DFT results

## CdSiPAs [I212121]
r2SCAN+D3(BJ) results
E_f: -0.23 eV atom⁻¹

## MgSc3O [Pm-3m]
LDA results
E_f: -1.45 eV atom⁻¹

## Mo2Ir [I4/mmm]
LDA results
E_f: -0.12 eV atom⁻¹

## Hg3Pb2Se5 [R3m]
PBEsol results
E_f: -0.23 eV atom⁻¹

## Mg3CuGa2Al3 [P-62m]
rev-vdW-DF2 results
E_f: -0.17 eV atom⁻¹

## Rb3TaS2Se2 [Fmm2]
AM05 results
remark: doubtful: it includes the strain energy of another functional's geometry
E_f: -1.14 eV atom⁻¹

## Hf3ScTi4As4 [I4mm]
LDA results
remark: doubtful: it includes the strain energy of another functional's geometry
E_f: -1.01 eV atom⁻¹

## InScAu2Si2 [P-6m2]
HSE06 results
E_f: -0.42 eV atom⁻¹